CCHCH$_2$CCCHCHC adsorbed on Rh(211) already carrying 5.6 O adatoms per square nanometre, 1.07 nm² surface supercell by r2SCAN+rVV10//rev-vdW-DF2 (remark: the same calculation in rev-vdW-DF2 missed its lab check on clean surfaces; the surface itself rearranges; the layer rearranges into a higher form than its reference, and a lower one may exist; the search may have missed a lower arrangement of the layer; the slab's lower magnetic state isn't used) -> ΔE$_{form}$ (ref. CH$_4$(g) and H$_2$(g)) 9.56 eV, weakening of adsorption relative to the clean surface (positive if weaker) 1.57 eV